The (101) surface of LaBO3 in Pnma was studied in r2SCAN+rVV10, where its ionization potential (IP) equals 5.7 eV.
Within r2SCAN+rVV10, the (110) KCuO surface in I4/mmm is found to have an ionization potential (IP) of 2.8 eV.